Calculated properties

compound, space group, case, functional, remark, result
silyl-transfer reaction ReF₆ + Si₂Cl₆ → Re(SiCl₃)F₅ + SiCl₃F in the gas phase, -, -, transition-state theory with Eckart tunneling on r2SCAN-D4//ωB97X-D3(BJ), not checked against measurements; strong spin-orbit coupling is left out, log10 k_HPL at 100 °C (k in cm³/molecule/s) -47.1; log10 k_HPL at 200 °C (k in cm³/molecule/s) -40.4; log10 k_HPL at 300 °C (k in cm³/molecule/s) -36.1; log10 k_HPL at 400 °C (k in cm³/molecule/s) -33.0
adsorbate-free rutile-type TiO₂(110), -, "ordered monolayer of the thiol C12H23F3S (R-SH → RS* + H*, R = 12,12,12-trifluorododecyl, H* on a surface anion), 2.61 molecules per square nanometre, with 1 in the computational cell", rev-vdW-DF2, not checked against measurements; sensitive to the slab's thickness, reaction energy per molecule relative to the uncoated surface and gas-phase molecules (negative = favorable) -1.85 eV; reaction energy per unit area relative to the uncoated surface and gas-phase molecules (negative = favorable) -4.8 eV/nm²
isolated slab with 6 metal-atom layers built from bulk ferroelectric Pca21 Hf₀.₅Zr₀.₅O₂ in the (100) orientation, -, "c-axis polar, Hf and Zr planes alternating, (1×2) cell, no adsorbates, 1 Mg substituted for Hf and 1 O vacancy in each 51 Å² cell, dopants in the cation layer just below the surface at the face of lower vacuum level before doping", PBEsol on r2SCAN+rVV10 geometries, not checked against measurements, Mg incorporation energy from rock salt MgO with monoclinic HfO₂ formed 0.690 eV per Mg; change in vacuum level difference upon doping (initially higher-E_vac face minus initially lower-E_vac face) -0.21 eV
"(0001) surface of α-Al₂O₃, hydroxylated with 15.3 bridging OH per nm²", -, "reaction O-H* + SiH2(NMe2)2 → O-SiH2(NMe2)* + HNMe2 (first ligand exchange), simulation box cross-sectional area: 1.37 nm2", HSE06-D3(BJ)//r2SCAN+rVV10, -, "calculated thin-slab band gap including surface states before the reaction 5.65 eV; E_HOMO − E_vac of the slab before the reaction step -6.32 eV; position of the initial slab's lowest empty electronic state relative to E_vac -0.67 eV; calculated thin-slab Eg including surface states after reaction and desorption of any gaseous byproduct 5.44 eV; highest occupied orbital energy E_HOMO of the reacted slab (vacuum level at zero, any gaseous product desorbed) -6.07 eV; post-reaction slab LUMO (vs. vacuum, any volatile product removed) -0.63 eV"
"Si(100)-(2×1), with one Br on each dimer atom", -, "one impact of a neutral 25 eV Kr atom, incident along the normal, aimed at a point 0.1 Å from the highest Si atom, on a line that passes 0.77 Å from Br 2.1 Å above the top and 0.10 Å from Si at the top, slab at 0 K, depths below the host's highest atom, negative above it", r2SCAN molecular dynamics, "one trajectory, not a mean", kinetic energy carried by the projectile 59.9 fs into the trajectory 4.25 eV; kinetic energy carried by the projectile 90.3 fs into the trajectory 0.39 eV; kinetic energy carried by the projectile 215 fs into the trajectory 0.14 eV; kinetic energy carried by the projectile 340.5 fs into the trajectory 0.26 eV; kinetic energy carried by the projectile 424.5 fs into the trajectory 0.28 eV; kinetic energy carried by the projectile 550.5 fs into the trajectory 0.97 eV
"hydroxyl-terminated monoclinic HfO₂ (1̄11) (terminal OH: 2.3 nm⁻², bridging OH: 2.3 nm⁻², H₂O: 2.3 nm⁻²)", -, "O atom (bonded to H and C, and to Hf of the surface) of intact adsorbed EtOH, adsorbed at a surface density of 0.76 × 10¹⁴ per cm²", r2SCAN+rVV10, -, r(O-H) 0.98 Å; r(O-C) 1.44 Å; O–Hf(surf) bond length 2.30 Å; vertical offset Δz from the highest non-H atom of the pre-adsorption surface 0.3 Å
N vacancy plus S close to the interface between SiO₂ and a polar face of GaN, -, "SiO₂/GaN interface 1, gallium-polar (0001) orientation of the GaN, 1.3 Å into the GaN", HSE06 hybrid DFT, one site in one model, "total spin magnetization in charge state -1 0.00 Bohr magnetons; distance from the S atom to its nearest bonded neighbor, Ga, in the -1 charge state 2.245 Å; Q(S) from IAO analysis, charge state -1 -0.15 e"
Si–N bond-breaking reaction between HF₂⁻ and a cluster mimicking silicon nitride (SiF₃-NHSiH₃) under aqueous conditions, -, "associative attack at 1 molar etchant, with 6 more water molecules included explicitly", LC-ωPBE-D3(BJ)/SMD//B3LYP-D4, "this method missed its lab check; in ωB97M-V/SMD it lies below a neighboring minimum, so is no barrier from that side; the vibrations don't confirm a saddle", "ΔG‡(TS1) vs. separated reactants (Si–O formation, 25 °C) 25.0 kJ/mol"
"gallium zinc oxide (amorphous, 1 Ga per 1 Zn)", -, "O atom (bonded to 2 Ga and 1 Zn; 3.35 Å from the defect) at interstitial H (charge -1; as H on metal; nearest metals Zn at 1.7 Å, Zn at 1.7 Å, Zn at 2.8 Å, Zn at 3.1 Å and Ga at 3.2 Å)", r2SCAN meta-GGA, "not checked against measurements; a learned potential made the glass; usually not the lowest form at this charge; without the cell's charged background, about 0.2 eV higher per unit of positive charge; with the core hole its sign may differ", "O 1s binding energy shift in the initial-state approximation, relative to the O mean in the pristine film -0.45 eV; defect-induced initial-state shift in the O 1s binding energy of the same atom -0.25 eV"
O out-diffusion at Sc-terminated ScSi(010), -, "lattice axes ordered c < a < b, 1.7 O/nm², outward from the preferred site in the top 2.15 Å to the preferred surface site", r2SCAN+rVV10 + harmonic transition-state theory on rescaled rev-vdW-DF2 geometries and vibrations, "not checked against measurements; run without spin, though it may be magnetic", "log₁₀ k (T = 200 °C, k in s⁻¹) -2.0; log₁₀ k (T = 300 °C, k in s⁻¹) 0.6; log₁₀ k (T = 400 °C, k in s⁻¹) 2.4"
reaction Ru(C2H5)Cp(CO)2* → Ru(C2H4)Cp(CO)2* + H* on Ru(10-11), -, -, rev-vdW-DF2, "this method puts whole depositions too far uphill; a ligand is bound by another atom than usual; an adsorbate's ring lies on the surface, and has nearly left its metal", reaction energy with each species adsorbed separately -1.69 eV
"vacancy-compensated Be-doped Pca2₁ ZrO₂, Be on 3.12% of cation sites and vacancies on 1.56% of O sites", -, "(001) layer under equibiaxial strain of +2%, one Zr₃₁BeO₆₃ special quasi-random cell, domain-wall-free switching through Pbcm with oxygen displaced across the cation layers", HSE06 on r2SCAN+rVV10 geometries, not checked against measurements, energy barrier for polarization reversal 187.0 meV per formula unit
diffusion of the pair of substitutional S and a vacancy on Ni sites along the (110) twin boundary in MnP-type NiSi, -, -, r2SCAN meta-GGA, not checked against measurements, energy of the defect at the boundary minus that of the same defect in bulk NiSi -0.86 eV
"Mo/m-ZrO₂(1̄11) (single adatom, clean surface)", -, prior to any reaction with the substrate, HSE06+D3(BJ)//r2SCAN+rVV10, the same calculation in r2SCAN+rVV10 missed its lab check; rests on an intact structure that is metastable against reacting with the surface, single-atom adsorption strength relative to the gas-phase atom (higher = more strongly bound) 1.33 eV
second transition state in the aqueous cleavage of the Ge-O bond of Ge(OH)3-OSiH3 (a cluster model of SiGe's oxide) by HF, -, "no further explicit waters, etchant at 1 mol/L, associative path; at this point: H transfer", B3LYP-D4/C-PCM, -, d(Ge–O) for the bond to the leaving group 2.011 Å; imaginary-mode frequency νi (magnitude) 1307 cm⁻¹
"two-layer HfSSe on SnS₂ heterostructure in the AbC AcB stacking, with S-Hf-Se sequence from the bottom in the top layer", -, "bottom-up stacking notation, uppercase anions, strained into a commensurate 1×1 cell", DFT-LDA, not checked against measurements, d_int (distance between the layers' facing atomic planes) 2.915 Å; potential step ΔV (upper minus lower vacuum) 29.0 mV; interlayer shear mode of rigid layers 13.0 cm⁻¹; LB mode frequency (rigid-layer approximation) 31.0 cm⁻¹
α-GaN, -, "substitutional Li on the Ga site paired with substitutional Ge on the Ga site (LiGa–GeGa), charge 0, spin 1/2, about Cs symmetry, nucleus: Ga with 4 N at 1.93 to 1.96 Å, 1.94 Å from the atom with the most spin, mean of 2 alike", HSE06 hybrid DFT, the isotropic part lacks core polarization, ⁶⁹Ga isotropic hyperfine coupling -94.0 MHz; ⁶⁹Ga anisotropic hyperfine parameter b (A∥ = a + 2b) 0.41 MHz
[Pd(SO₄)(OH)(H₂O)₂]- in aqueous media, -, "square planar, singlet, ligand bound by 1 sulfuryl O; ligand, in any protonation state: sulfate", ωB97M-V/SMD//B3LYP-D4 with 12 explicit outer waters, -, total outer-water charge (IAO) -0.20 e
"magnesium- and zirconium-codoped wurtzite GaN, with 16.7% and 16.7% of cation sites occupied, respectively", -, "(0001) thin film, +2% epitaxial strain, one Ga₃₂Mg₈Zr₈N₄₈ SQS supercell, lowest unconstrained path found for ferroelectric switching of 48 f.u.", HSE06 on r2SCAN+rVV10 geometries, not checked against measurements, energy barrier for polarization reversal 73.4 meV per formula unit
wurtzite AlN, -, "substitutional Y on the Al site paired with substitutional O on the N site (YAl–ON), charge 0, spin 1/2, about C1 symmetry, nucleus: N with 4 Al at 1.87 to 1.90 Å, 1.9 Å from the atom with the most spin", PBEsol on HSE06 geometries, this charge is never the stable one, a_iso(¹⁴N) 37.0 MHz; ¹⁴N dipolar HFCC A_dip (A∥ = A_iso + 2A_dip) 1.74 MHz; e²Qq/h (¹⁴N) -0.19 MHz; net spin within the atom's Voronoi cell 0.054 electrons
α-PbO₂-type (TiO₂)_16 cell with 2 × In_Ti and 1 × V_O, -, "most stable of the configurations tested, unstressed", r2SCAN+rVV10, this method missed its lab check; the rutile cell can't hold a distortion that may lower it; these methods wrongly put other TiO2 phases below rutile; the α-PbO2-type cell's phonons weren't tested, ΔE vs. rutile -3.5 meV per formula unit
2H-MoS2 (P63/mmc) with Cl on 1% of the S sites (3.7×10²⁰ cm⁻³), -, "bulk layered crystal, periodic array of neutral dopants, at the undoped r2SCAN+rVV10 lattice, site symmetry m, no spin-orbit coupling", r2SCAN on r2SCAN+rVV10 geometries, "not checked against measurements; another form is close in energy, and other methods may prefer it; one dopant per cell can't show mixed charge states", number of free carriers per dopant atom in the host bands 0.00
single Mg-for-Ti substitution 0.8 Å under the mixed Si–Ti termination of TiSi(210), -, b < c < a setting, rev-vdW-DF2, this method missed its lab check on pure metals, Mg-for-Ti substitution energy vs. solid magnesium and titanium 1.34 eV; segregation energy relative to the equivalent site 5.1 Å below the surface (negative if this site is favored) -0.96 eV
adsorbate-free Ir(111), -, "C atom (in CO; bonded to O, and to 3 Ir of the surface) of the adsorbed product of the step CCTBA → CO* + C11H10Co2O5* (CCTBA dissociates at its Co-C bond), adsorbed at a surface density of 0.98 × 10¹⁴ per cm²", PBEsol ΔSCF on r2SCAN+rVV10 geometries, "its lab check passed, but had no case like this; the product may have lower forms", BE(C 1s) relative to the Fermi edge with single-line experimental calibration 285.60 eV
a-InGaZnO (In:Ga:Zn = 1:3:6), -, "O atom (bonded to 2 In and 2 Zn; 3.87 Å from the defect) at an O vacancy (charge +2; the missing O was bonded to 3 In and 1 Zn; nearest metals Zn at 2.4 Å, In at 2.4 Å, In at 2.5 Å, In at 2.7 Å and In at 2.9 Å)", r2SCAN meta-GGA, "not checked against measurements; a learned potential made the glass; includes a lasting rearrangement of the glass; without the cell's charged background, about 0.2 eV higher per unit of positive charge; with the core hole its sign may differ", "O 1s binding energy shift in the initial-state approximation, relative to the O mean in the pristine film 0.61 eV; defect-induced initial-state shift in the O 1s binding energy of the same atom 0.27 eV"
gaseous SbH2I, -, name: dihydridoiodoantimony, binary-encounter-Bethe (BEB) theory on G0W0 levels//ωB97X-D3(BJ), not checked against measurements, total ionisation cross section σ_ion for 10 eV electrons 0.225 Å²; total ionisation cross section σ_ion for 12 eV electrons 1.43 Å²; total ionisation cross section σ_ion for 15 eV electrons 3.79 Å²; total ionisation cross section σ_ion for 20 eV electrons 6.78 Å²; total ionisation cross section σ_ion for 30 eV electrons 10.1 Å²; total ionisation cross section σ_ion for 50 eV electrons 11.6 Å²
reaction Al(C2H5)3Cl* + TiCpCl2* → Ti(C2H5)CpCl2* + Al(C2H5)2Cl* on Al-terminated Al3Ti(110), -, -, harmonic transition-state theory on RPBE//rev-vdW-DF2, "only an estimate, as no saddle converged", base-10 logarithm of the per-site forward rate constant in s⁻¹ at 200 °C and unit coverages -6.5; base-10 logarithm of the per-site forward rate constant in s⁻¹ at 300 °C and unit coverages -3.3; base-10 logarithm of the per-site forward rate constant in s⁻¹ at 400 °C and unit coverages -1.0
cubic HfN, Fm3̄m, "free-standing 0.44 nm diameter [100] nanowire, 6 atoms per unit cell, composition Hf₃N₃, T = 300 K, transport along the wire axis", PBEsol + non-self-consistent spin-orbit coupling on rescaled r2SCAN geometries, "not checked against measurements; run without spin, though it may be magnetic", ballistic conductance for a Fermi level shift of -0.2 eV 1.00 G₀; ballistic conductance for a Fermi level shift of -0.1 eV 1.01 G₀; ballistic conductance for a Fermi level shift of +0.1 eV 1.96 G₀; ballistic conductance for a Fermi level shift of +0.2 eV 2.00 G₀
a-InGaZnO (In:Ga:Zn = 1:1:2), -, "In atom (bonded to 6 O; 3.08 Å from the defect) at interstitial H (charge -1; as a hydroxyl; nearest metals Zn at 2.5 Å, Zn at 2.5 Å, Zn at 2.7 Å, Ga at 2.8 Å and In at 3.1 Å)", r2SCAN meta-GGA, "such values missed their lab check, which had only other elements; a learned potential made the glass; it may ionize in a larger cell; metals trap two of the electrons, and in HSE06 such forms are almost never as stable as charge +1; includes a lasting rearrangement of the glass", ¹¹⁵In quadrupolar coupling constant C_Q 155 MHz; EFG tensor asymmetry 0.64
hexagonal NbB₂, P6/mmm, In diffusing interstitially, r2SCAN meta-GGA, -, "net atomic charge of In from Bader analysis, lowest-energy state 0.02 e; μ(In) in the lowest-energy state 0 Bohr magnetons; relaxation volume Ω_rel of the lowest-energy state 29.4 Å^3; d_min(In-B) in the lowest-energy configuration 2.09 Å; d_min(In-Nb) in the lowest-energy configuration 2.65 Å"
gaseous C2HF3, -, name: trifluoroethylene, binary-encounter-Bethe (BEB) theory on G0W0 levels//ωB97X-D3(BJ), not checked against measurements, total ionisation cross section σ_ion for 12 eV electrons 0.119 Å²; total ionisation cross section σ_ion for 15 eV electrons 0.362 Å²; total ionisation cross section σ_ion for 20 eV electrons 1.17 Å²; total ionisation cross section σ_ion for 30 eV electrons 3.31 Å²; total ionisation cross section σ_ion for 50 eV electrons 5.71 Å²; total ionisation cross section σ_ion for 70 eV electrons 6.70 Å²
4H-SiC, -, "substitutional P on the C site paired with substitutional Be on the Si site (PC–BeSi), 4H polytype, charge -1, on the Si site with 4 C at 1.89 to 1.90 Å and the C site with 4 Si at 1.89 Å, atom: Be with 3 C at 1.85 to 1.86 Å and 1 P at 2.05 Å, part of the defect", r2SCAN ΔSCF, "such values missed their lab check, which had only other elements; functionals differ on Be's initial-state shifts", initial-state contribution to the Be 1s core-level shift relative to substitutional Be on the Si site in charge state -2 0.25 eV; Be 1s XPS shift due to final-state effects (referenced to beryllium substituting for silicon in the -2 charge state) -0.06 eV